PBE predicts that monoclinic GeN4Si2 (Pm, no. 6) has a CBM effective mass of 0.40 m_0.